Calculated properties

## Sb2Te2Se, sheet
PET-OMat-S+D3(BJ) (machine-learned potential) results
remark: doubtful: the cell and its end members may not have kept one structure
mixing energy relative to isostructural Sb2Se3 and Sb2Te3 sheets: -10.98 meV per atom